DFT results

A Cu atom occupying a Si lattice site in pyrite-type SiN2 (on 1 of 8 sublattice sites) was studied in LAK, where its net spin magnetic moment per cell equals 1 μ_B and its maximum atom-resolved spin moment equals 0.496 μ_B.